[rev-vdW-DF2] Ti₂TaSn (space group Cmcm): volume = 18 Å³ per atom
[HISS] chalcopyrite CdSnAs₂ (space group I4̄2d), (100) in-plane biaxial strain of -0.5%: volume = 28 Å³ per atom